When MoO2Cl2 adsorbed on a full inhibitor layer of butylphosphonic acid (bound by BuPO3H2 → PC4H10O3* + ½ H2; 5.7 per nm²), less one molecule per cell, on bare Ru(0001) (1.57 nm² cell, gas at 10 Pa) is calculated with transition-state theory on r2SCAN+rVV10 (remark: not checked against measurements; the reference layer relaxed to a lower form; with estimated vibrations), the log₁₀ of the equilibrium fractional surface coverage of the undissociated molecule at 400 °C, reactions excluded is 0.0.
We ran transition-state theory on optB88-vdW//r2SCAN+rVV10 on HfI4 adsorbed on a full inhibitor layer of acetylacetone (enol) (bound by Hacac → C5H7O2* + ½ H2; 2.7 per nm²), less one molecule per cell, on clean Cu(111) (surface cell area 1.48 nm², p = 10 Pa) (remark: not checked against measurements; the inhibitors move aside, over an unknown barrier; with estimated vibrations) and found that its log₁₀ of the equilibrium fractional surface coverage of the undissociated molecule at 250 °C, reactions excluded is 0.0.
We ran transition-state theory on HSE06-D3(BJ)//r2SCAN+rVV10 on dicarbonyl(cyclopentadienyl)(ethyl)ruthenium adsorbed on a full inhibitor layer of acetic acid (bound by AcOH + NH2* → C2H3O2* + NH3; 4.3 per nm²) on a-Si₃N₄ with 4.3 NH₂/nm² and 4.3 NH/nm² (surface cell area 1.16 nm², p = 10 Pa) (remark: not checked against measurements; one patch of a glass that a learned potential made; the slab has a lower form; with estimated vibrations) and found that its log₁₀ of the equilibrium fractional surface coverage of the undissociated molecule at 250 °C, reactions excluded is -6.8.
When Mo(C6H6)2 adsorbed on clean C54-TiSi₂(001) surface (surface cell area 1.57 nm², p = 10 Pa) is calculated with transition-state theory on r2SCAN+rVV10 (remark: not checked against measurements; a lower, reacted state exists; a structure isn't fully relaxed; the slab has a lower form), the log₁₀ of the equilibrium fractional surface coverage of the undissociated molecule at 250 °C, reactions excluded is -3.9.
We ran transition-state theory on optB88-vdW//r2SCAN+rVV10 on tetrakis(dimethylamido)hafnium adsorbed on a full inhibitor layer of C6H6 (bound by C6H6 → C6H5* + ½ H2; 2.7 per nm²) on bare W(110) (1.48 nm² cell, gas at 10 Pa) (remark: not checked against measurements; with estimated vibrations) and found that its log₁₀ of the equilibrium fractional surface coverage of the undissociated molecule at 250 °C, reactions excluded is -5.7.
When MoO2Cl2 adsorbed on a full inhibitor layer of aniline (bound by aniline + OH* → C6H6N* + H2O; 3.4 per nm²) on a-SiO₂ with a surface OH coverage of 4.1 per nm² (surface cell area 1.45 nm², p = 10 Pa) is calculated with transition-state theory on optB88-vdW//r2SCAN+rVV10 (remark: not checked against measurements; one patch of a glass that a learned potential made; the slab has a lower form; with estimated vibrations), the log₁₀ of the equilibrium fractional surface coverage of the undissociated molecule at 400 °C, reactions excluded is -8.1.
We ran transition-state theory on optB88-vdW//r2SCAN+rVV10 on bis(tert-butylimido)bis(dimethylamido)molybdenum adsorbed on a full inhibitor layer of 3-hexyne (bound by hexyne → C6H9* + ½ H2; 3.3 per nm²), less one molecule per cell, on clean Mo(110) (surface cell area 1.54 nm², p = 10 Pa) (remark: not checked against measurements; with estimated vibrations) and found that its log₁₀ of the equilibrium fractional surface coverage of the undissociated molecule at 250 °C, reactions excluded is -5.5.
We ran transition-state theory on r2SCAN+rVV10 on tricarbonyl(trimethylenemethane)ruthenium adsorbed on a full inhibitor layer of butylphosphonic acid (bound by BuPO3H2 + OH* → PC4H10O3* + H2O; 3.3 per nm²) on a-HfO₂ with a surface OH coverage of 6.7 per nm² (surface cell area 1.19 nm², p = 10 Pa) (remark: not checked against measurements; one patch of a glass that a learned potential made; with estimated vibrations) and found that its log₁₀ of the equilibrium fractional surface coverage of the undissociated molecule at 250 °C, reactions excluded is -8.8.
When H2 adsorbed on bare (010) surface plane of NiSi (Pnma indexing, shortest cell edge along b) (surface cell area 1.13 nm², p = 10 Pa) is calculated with transition-state theory on optB88-vdW//r2SCAN+rVV10 (remark: not checked against measurements; the slab has a lower form), the log₁₀ of the equilibrium fractional surface coverage of the undissociated molecule at 250 °C, reactions excluded is -9.6.
We ran transition-state theory on r2SCAN+rVV10 on (1-ethyl-1,4-cyclohexadiene)(ethylbenzene)ruthenium adsorbed on a full inhibitor layer of acetic acid (bound by AcOH → C2H3O2* + ½ H2; 5.6 per nm²), less one molecule per cell, on bare TiN(100) (1.78 nm² cell, gas at 10 Pa) (remark: not checked against measurements; with estimated vibrations) and found that its log₁₀ of the equilibrium fractional surface coverage of the undissociated molecule at 250 °C, reactions excluded is -5.0.
We ran transition-state theory on r2SCAN+rVV10 on Si3H8 adsorbed on amorphous Al2O3 with 7.2 OH per nm² (1.11 nm² cell, gas at 10 Pa) (remark: not checked against measurements; includes a surface proton's move; one patch of a glass that a learned potential made; the slab has a lower form) and found that its log₁₀ of the equilibrium fractional surface coverage of the undissociated molecule at 250 °C, reactions excluded is -6.1.
When MoO2Cl2 adsorbed on a full inhibitor layer of butanethiol (bound by BuSH + OH* → C4H9S* + H2O; 3.1 per nm²) on a-Ta₂O₅ with a surface OH coverage of 4.7 per nm² (surface cell area 1.27 nm², p = 10 Pa) is calculated with transition-state theory on HSE06-D3(BJ)//r2SCAN+rVV10 (remark: not checked against measurements; one patch of a glass that a learned potential made; the slab has a lower form; with estimated vibrations), the log₁₀ of the equilibrium fractional surface coverage of the undissociated molecule at 400 °C, reactions excluded is -6.3.
We ran transition-state theory on rev-vdW-DF2//r2SCAN+rVV10 on tetrakis(ethylmethylamido)hafnium adsorbed on amorphous WO₃ with an OH density of 4.1 nm⁻², as a model of native W oxide (surface cell area 1.46 nm², p = 10 Pa) (remark: not checked against measurements; one patch of a glass that a learned potential made) and found that its log₁₀ of the equilibrium fractional surface coverage of the undissociated molecule at 250 °C, reactions excluded is -4.4.
When MoOF4 adsorbed on a-TiO₂ with a surface OH coverage of 4.1 per nm² (surface cell area 1.46 nm², p = 10 Pa) is calculated with transition-state theory on ωB97M-V//r2SCAN+rVV10 (remark: not checked against measurements; one patch of a glass that a learned potential made), the log₁₀ of the equilibrium fractional surface coverage of the undissociated molecule at 250 °C, reactions excluded is -1.2.